Calculated properties

An Al atom (bonded to 5 O at 1.80 to 2.08 Å; 1.9 Å from the defect's centre; 2.9 Å into the amorphous Al2O3 from the interface at the Ga face (0001) of Al0.25Ga0.75N) at an O vacancy (charge 0; 3.0 Å into the amorphous Al2O3 from the interface at the Ga face (0001) of Al0.25Ga0.75N) in a stack of Al2O3 layer on the (0001) surface of Al0.25Ga0.75N was studied in HSE06 ΔSCF (remark: atoms' shifts narrowly missed their lab check; one small model of the interface; the glass has partly ordered; the frozen core made Al's shifts 12% off in test molecules), where its change in the same atom's Al 2p binding energy on introducing the defect equals -0.70 eV.
Al on Hf's site next to Ta on Hf's site in monoclinic HfO2 (space group P21/c) (in its lowest form at each charge) was studied in DD-r²SCAN (remark: its two charges lie on unlike sites or axes; not checked against measurements), where its (0/-) charge transition level above the VBM equals 5.30 eV, its linear pressure coefficient of ε(0/-1) − E_VBM equals 23 meV/GPa and its ∂(E_CBM − ε(0/-1))/∂P equals -15 meV/GPa.
thermal ALD of Rh on Rh(111) from [RhCl(CO)2]2, then CH3CH2OH (doses: 10 Pa for 2 s then 100 Pa for 10 s, with 5 s purges) was studied in a mean-field microkinetic model on rev-vdW-DF2 (worse than guessing on published processes) (remark: this model missed its lab check; the model has no sink for the precursor's carbon, so any that stays limits growth; no growth of Rh; that may be false, as this functional puts deposition too far uphill), where its net growth per cycle of rhodium at a deposition temperature of 200 °C equals 0.013 atoms/nm².
Within harmonic transition-state theory on RPBE//rev-vdW-DF2, dissociation of surface-bound cyclo[CH2CH2CH2CH2CH2] into cyclo[CH2CH2CH2CH2CH]* and H* on Ni2Al3(10-11) terminated by Al is found to have a log10 k_b (s⁻¹ per site, unit coverages) at 300 °C of 1.0 and a common logarithm of the reaction probability per molecule striking the surface from the gas at 300 °C of -14.0.
The Hf_Ga-Va_Ga complex in beta-gallium(III) oxide (global-minimum configuration found for each charge state) was studied in HSE06 (remark: not checked against measurements), where its relaxation volume ΔV_rel of the 0 charge state equals 4.4 Å³.
A Ga atom (bonded to 5 O; 2.99 Å from the defect) at interstitial H (charge -1; as H on metal; nearest metals In at 1.8 Å, In at 1.9 Å, Ga at 2.9 Å, Ga at 3.0 Å and Ga at 3.1 Å) in amorphous InGaZnO_x (In/Ga/Zn molar ratio 3/2/1) was studied in HSE06 on r²SCAN geometries (remark: such values missed their lab check; a learned potential made the glass; usually not the lowest form at this charge; includes a lasting rearrangement of the glass), where its ⁷¹Ga C_Q equals -23.5 MHz.
AlClF/RuAl(110) with mixed Al/Ru termination was studied in optB88-vdW//rev-vdW-DF2 (remark: the same calculation in rev-vdW-DF2 missed its lab check), where its energy of formation from Al(s), HCl(g), HF(g) and H2(g) equals -4.28 eV.
The reaction CH3* → CH3(g) (desorption of a radical) at a surface Ga atom on otherwise bare GaP(110) (with a bare neighbouring P atom, 1.25 nm² surface cell) was studied in r²SCAN+rVV10 (remark: not checked against measurements), where its desorption reaction energy equals 1.27 eV.
the product complex of the gas-phase ligand exchange Ni(CH2CHCH2)Cp + SiH2I2 → NiCpI + SiH2ICH2CHCH2 (2S+1 = 1) was studied in PBE0-D3(BJ)//ωB97X-D3(BJ) (remark: not checked against measurements), where its enthalpy minus the summed enthalpies of the isolated reactants, all at 298 K equals -68.6 kJ mol⁻¹.
Within transition-state theory on r²SCAN+rVV10 with PBEsol's prefactor, a single Co adatom on Ir(110) (remark: this method missed its lab check on barriers; the slab's magnetism may be an artefact; the prefactor is assumed, and may be tenfold off) is found to have an atomic exchange rate per path, adatom with surface atom, at 25 °C of 5.5e-08 s⁻¹, an atomic exchange rate per path, adatom with surface atom, at 100 °C of 0.00048 s⁻¹, an atomic exchange rate per path, adatom with surface atom, at 250 °C of 15 s⁻¹ and an atomic exchange rate per path, adatom with surface atom, at 400 °C of 4400 s⁻¹.
Mo on Al's site near the interface of amorphous Al2O3 on monolayer MoS2 (2.9 Å into the amorphous Al2O3 from interface 1, at a site bonded to 4 O) was studied in HSE06+D3(BJ) (remark: one site in one model; not converged with the cell's size; this method missed its lab check; includes rebonding), where its vertical +1→+2 CTL above the VBM of 1L MoS2 equals 0.29 eV, its relaxation energy after the vertical transition from charge +1 to +2 equals 1.22 eV and its ΔQ = (Σ m_i ΔR_i²)^½ between charge states +2 and +1 equals 4.1 amu^½ Å.
The Mg_Hf-W_Hf complex in ordered Hf0.5Zr0.5O2 (space group No. 7) (ordered alloy, ground-state structure in each charge state) was studied in HSE06 (remark: the supercell may bias an open shell's anisotropy; its two charges lie on unlike sites or axes; not checked against measurements), where its ε(0/-1) − E_VBM at ΔV/V = -1.5% (hydrostatic) equals 3.460 eV, its ε(0/-1) − E_VBM at ΔV/V = +1.5% (hydrostatic) equals 3.458 eV, its (0/-1) charge transition level above the VBM at -2% biaxial strain in the (001) plane equals 3.461 eV, its defect level E(0/-1) − E_v, uniaxially stressed along [100] to -1% strain equals 3.421 eV and its defect level E(0/-1) − E_v, uniaxially stressed along [100] to +1% strain equals 3.486 eV.
The W_Al defect in aluminum nitride (AlN) (charge +1, spin 1, about C3v symmetry, nucleus: W with 5 N at 1.97 to 2.72 Å, part of the defect and with the most spin) was studied in r²SCAN on HSE06 geometries (remark: transition-metal guests' couplings missed their lab check; the orbital term is left out, and may be large; the isotropic part lacks core polarization; in a test radical the isotropic part was over 25% off the all-electron value), where its axial part b of the tungsten-183 hyperfine interaction (A∥ = a_iso + 2b) equals 9.22 MHz.
One impact of a neutral 50 eV Kr atom on Cl:Si0.5Ge0.5(100)-2×1 with one terminal Cl on each of the two atoms of every dimer (along the normal, straight-in line passing 0.53 Å from Cl (z = +2.0 Å) and 1.22 Å from Ge (z = 0), z from the top, slab at 0 K, when the projectile feels its largest force) was studied in RPBE on r²SCAN geometries (remark: not checked against measurements; one trajectory, not a mean), where its system potential energy measured from that of the unperturbed target and the free projectile equals 17.22 eV.
A Ni atom (bonded to 3 C, and to 4 Mo of the surface) of intact adsorbed NiCp2 on bare (110)-oriented molybdenum surface (θ = 0.89 nm⁻²) was studied in PBEsol ΔSCF on r²SCAN+rVV10 geometries (remark: not checked against measurements; partly dissociated, with a bond stretched by over 18%; at best metastable, as a reacted form is lower; less sure for a transition metal in a compound), where its E_B(Ni 2p3/2) + Φ(adsorbate-free surface) − E_B(Ni 2p3/2 of Ni bonded to 4 C in gas-phase Ni(CO)4) equals -4.27 eV.
Within r2SCAN, magnesium at the (11-22)[1-100] symmetric tilt grain boundary in hcp ruthenium (0.95 nm² per solute atom) (remark: only its sign was checked against measurements; the host has moments that may be an artifact) is found to have a Rice-Wang strengthening energy per solute atom (positive = strengthening, negative = embrittling), solute in its most stable site on either fracture surface of -1.65 eV and a W_sep(segregated) − W_sep(clean), solute at the lowest-energy site on either fracture surface of -0.28 J m-2.